formula & symmetry & system & theory & remark & result \\
\hline
Al$_{3}$V & #139 & 0.2 at.% excess V, D022 structure & PBEsol + dilute-defect thermodynamics & the same calculation in r2SCAN missed its lab check on diffusion in compounds; uses lower magnetic states in which it wasn't relaxed & Arrhenius activation energy of D$_{⊥c}$ for the Al antisite-vacancy pair at 300 °C, including defect formation and migration 8.93 eV \\
bare TiN(100) & - & reaction MoCp2H2 → MoH2(C5H5)* + C5H5* (MoCp2H2 = bis(cyclopentadienyl)dihydridomolybdenum) at a full inhibitor layer of bis(dimethylamino)dimethylsilane (bound by SiMe2(NMe2)2 → SiC4H12N* + C2H6N*; 1.1 per nm²), 1.78 nm² cell & rev-vdW-DF2//r²SCAN+rVV10 & not checked against measurements; its electronic state is in doubt & energy barrier with respect to the adsorbed state 2.57 eV \\
SrAlSi & #187 & r2SCAN structure & PBEsol & - & ρ₀λ product along a (constant mean free path approximation) 16.4 ×10⁻¹⁶ Ω m²; ρλ along the c axis at constant λ 24.8 ×10⁻¹⁶ Ω m²; ratio λ/⟨σ⟩ of mean free path to direction-averaged conductivity (constant λ) 18.5 ×10⁻¹⁶ Ω m² \\
TiN(100) (bare) versus OH-terminated a-SiO$_{2}$ at 4.1 per nm² & - & initial uptake of dicarbonyl(cyclopentadienyl)cobalt with no inhibitor, precursor at 10 Pa & transition-state theory on rev-vdW-DF2//r²SCAN+rVV10 (no better than guessing on published processes) & this method missed its lab check on sticking probabilities; first steps on ideal surfaces, not a film's selectivity; one patch of a glass that a learned potential made; the limits are for a further step that takes 1 s or no time; the slab has a lower form; this approach missed its lab check on selectivity; uptake on SiO2 may be too low; uptake on TiN(100) may be too high & lower bound of log10 of the TiN(100)-to-SiO$_{2}$ uptake-rate ratio at 350 °C 2.1; upper limit of log10 of the uptake rate on TiN(100) over that on SiO$_{2}$ at 350 °C 13.9 \\
the aqueous equilibrium [Ce(H2O)8]³⁺ + Br⁻ ⇌ [CeBr(H2O)8]²⁺ & - & - & LC-ωPBE-D3(BJ)/SMD//B3LYP-D4 with no outer waters & the same calculation in ωB97M-V/SMD missed its lab check; the method's mean absolute error on like measurements is 8.8 log units & log10 K$_{assoc}$ at T = 25 °C 2.4 \\
a-SiO$_{2}$ with 1.4 free OH/nm² & - & ligand transfer O* + NbF5 → O-NbF4* + F*, which hands F to a top Si atom (originally bonded to 4 O), 1.45 nm² cell & transition-state theory on r²SCAN+rVV10 & not checked against measurements; a lower path may exist; one patch of a glass that a learned potential made; the site is in a strained three-membered ring; the surface is metastable, as it has a lower form & log10 of the reaction rate per free site (s⁻¹) from the gas at 1 Torr and 250 °C -1.4; log10 of the reaction rate per free site (s⁻¹) from the gas at 1 Torr and 350 °C -1.4; base-10 logarithm of the forward rate constant in s⁻¹ at 150 °C, with the adsorbed state as the initial state -2.1; base-10 logarithm of the forward rate constant in s⁻¹ at 250 °C, with the adsorbed state as the initial state 0.5; base-10 logarithm of the forward rate constant in s⁻¹ at 350 °C, with the adsorbed state as the initial state 2.2 \\
planar-constrained layered hexagonal phase of AlN with scandium occupying entire c-axis columns at a cation fraction of 50% & - & stress-free, Al24Sc24N48 cell & PBEsol & not checked against measurements & E − E$_{wz}$ 12.3 meV per formula unit \\
an O vacancy in amorphous In-Ga-Zn oxide (In:Ga:Zn = 1:2:1) & - & 171-atom sample no. 7 & DD-PBE0 + transition-state theory with r²SCAN prefactors & a learned potential made the glass; not checked against measurements & log10 D (cm²/s) at 100 °C, E$_{F}$ at the CBM, with trapping in charge state 0 -33.9; log10 D (cm²/s) at 200 °C, E$_{F}$ at the CBM, with trapping in charge state 0 -26.8; log10 D (cm²/s) at 300 °C, E$_{F}$ at the CBM, with trapping in charge state 0 -22.2; log10 D (cm²/s) at 400 °C, E$_{F}$ at the CBM, with trapping in charge state 0 -19.0 \\
Ni$_{2}$Al$_{3}$ & #164 & off-center H on Ni's site & RPBE & not checked against measurements & formation energy relative to the most stable H site in the extreme Ni-rich limit, where a native defect has zero formation energy 0.95 eV; formation energy relative to the most stable H site in the extreme Al-rich limit, where a native defect has zero formation energy 0.05 eV; relative formation energy of H (most stable site = 0) at chemical potentials midway between the two limits 0.50 eV \\
splitting of a free ZrOI molecule into neutral ZrO and I fragments & - & - & PBE0-D3(BJ)//ωB97X-D3(BJ) & not checked against measurements; a ground state's spin is unsure & BDE at 0 K 3.50 eV \\
isolated neutral Mo–Au diatomic system & - & lowest electronic state found, relative to the separate atoms & scalar-relativistic PBE0 & not checked against measurements & V(r = 0.35 Å) 11047.0 eV; V(r = 0.4 Å) 7590.6 eV; V(r = 0.45 Å) 5288.5 eV; V(r = 0.5 Å) 3759.2 eV; V(r = 0.6 Å) 2049.8 eV; V(r = 0.7 Å) 1190.0 eV \\
tetragonal rutile SnO$_{2}$ & - & Pt substitutional on Sn, neutral, 1e20 defects/cm³, 300 K, relaxation-time approximation & r²SCAN + T-matrix and Boltzmann transport & this method missed its lab check & upper cutoff frequency for 50% of the cumulative phonon thermal conductivity 2.9 THz; phonon MFP at 50% thermal conductivity accumulation 74 nm \\
aqueous Si(OH)$_{3}$-CH$_{2}$SiH$_{3}$ + H2O reaction (Si–C cleavage, cluster model of SiC or SiCO) & - & 2 further explicit waters, in pure water, a second alternative to the lowest path found, dissociative path & DLPNO-CCSD(T)/CBS//B3LYP-D4 plus ωB97M-V/SMD solvation & this method missed its lab check & effective activation Gibbs energy at 25 °C (maximum rise above the lowest preceding minimum, reactants included) 222.2 kJ/mol \\
wurtzite AlN with Ca on 16.7% of the cation sites and Sn on 16.7% of the cation sites & - & stress-free, one quasi-random Al32Ca8Sn8N48 cell & HSE06 & the same calculation in r2SCAN+rVV10 missed its lab check & high-frequency dielectric constant perpendicular to the c axis 4.70; ε$_{∞}$ parallel to c 4.84 \\
an isolated pair of neutral Kr and Bi atoms & - & lowest electronic state found, classical scattering by the repulsive part of the potential, by centre-of-mass energy & scalar-relativistic r²SCAN & not checked against measurements & diffusion cross section at 100 eV 5.78 Å²; diffusion cross section at 300 eV 3.60 Å²; diffusion cross section at 1000 eV 2.02 Å²; diffusion cross section at 3000 eV 1.10 Å² \\
clean m-ZrO$_{2}$($\bar{1}$11) & - & Cl atom (in Cl3Si; bonded to Si) of reacted SiCl4 (split into Cl3Si (on O and Zr) and Cl (on Zr)), coverage 0.75 per nm² & r²SCAN on r²SCAN+rVV10 geometries & other products may be lower & Cl Bader charge (ground state) -0.72 e; final-state partial charge on Cl from Bader analysis, including the charge of the core hole 0.04 e; Bader electron gain ΔN of the adsorbate in response to core ionization (overestimates the transferred charge) 0.17 \\
addition MoO$_{2}$Br$_{2}$(g) + BCl$_{3}$(g) → MoO(BCl$_{2}$O)Br$_{2}$Cl(g) & - & - & transition-state theory with Eckart tunneling on CCSD(T)//ωB97X-D3(BJ) & not checked against measurements; may be far slower at low pressure; its basis overbinds saddles with such heavy atoms, so the barrier is probably too low & decadic logarithm of the reaction rate constant in cm³ per molecule per second at 100 °C in the high-pressure limit -17.5; decadic logarithm of the reaction rate constant in cm³ per molecule per second at 200 °C in the high-pressure limit -17.1; decadic logarithm of the reaction rate constant in cm³ per molecule per second at 300 °C in the high-pressure limit -16.8; decadic logarithm of the reaction rate constant in cm³ per molecule per second at 400 °C in the high-pressure limit -16.5 \\
monoclinic (P21/c) ZrO$_{2}$ with Gd on 12.5% and Ce on 6.25% of cation sites and compensating vacancies on 3.12% of O sites & - & stress-free, one quasi-random Zr26Gd4Ce2O62 cell & PBEsol & not checked against measurements & short lattice constant of the pseudocubic cell 5.219 Å; middle pseudocubic lattice parameter 5.231 Å; max(a$_{pc}$, b$_{pc}$, c$_{pc}$) 5.378 Å \\
the reaction WO2I* → WO2* + I* on Si-terminated tetragonal WSi2(112) & - & - & harmonic transition-state theory on RPBE//rev-vdW-DF2 & the surface itself rearranges & lg(k$_{rev}$/s⁻¹) at 300 °C, site-normalised, unit coverages 10.3 \\
a shorted capacitor of polar (Pca21) Hf0.5Zr0.5O2 (001) between Ta-ended TaN(111) electrodes & - & 8 cation planes thick, ordered alloy, rock-salt TaN strained to fit the film, abrupt single-domain model, polarization counted from cubic fluorite, polarized from bottom to top, with one O moved from the film's outermost layer into the electrode at the top interface, one per 79 Å², neutral cell & r²SCAN+rVV10 & not checked against measurements; an electrode reconstructed; the vacancy moved or changed its form; the defect is spread over several sites; an unfinished lab check has two electrodes in the wrong order & ΔE for O transfer (film → electrode) 1.29 eV \\
gaseous InOBr⁺ & - & doublet, rearranged, cation of: bromooxoindium & ωB97X-D3(BJ) & - & Hirshfeld partial charge on indium 0.79 e; Hirshfeld partial charge on oxygen -0.21 e; Hirshfeld partial charge on bromine 0.42 e; Hirshfeld spin on In 0.01; Hirshfeld spin on O 0.52; Hirshfeld spin on Br 0.47 \\
SrNi3Ge2 & P63/mmc & - & r²SCAN & not checked against measurements & PDOS_Ge-p(E$_{F}$)/ΣPDOS(E$_{F}$) 25 % \\
process HCl + InCl$_{2}$(NH$_{2}$)(H$_{2}$O) → NH$_{3}$ + InCl$_{3}$(H$_{2}$O) in the aqueous phase & - & undissociated molecules at 1 mol/L in pure water, no explicit solvent & PBE0-D3(BJ)/SMD//B3LYP-D4 & checked against only a few measurements & free energy of reaction ΔG$_{r}$ (T = 25 °C) -38.2 kJ/mol \\
N_O in amorphous In-Ga-Zn-O (In:Ga:Zn = 10:1:1) & - & at an O site originally bonded to In at 2.09 Å, In at 2.15 Å, In at 2.18 Å & HSE06 (relaxed in HSE06) & a learned potential made the glass; not checked against measurements, and a related check on crystals missed; one site in one model & V_O filling energy per ½N$_{2}$ (charge 0 vacant, -1 occupied, ε$_{F}$ at the CBM, negative if energy is released) 0.90 eV; V_O filling energy per ½N$_{2}$ (charge +2 vacant, -1 occupied, ε$_{F}$ at the CBM, negative if energy is released) 1.22 eV \\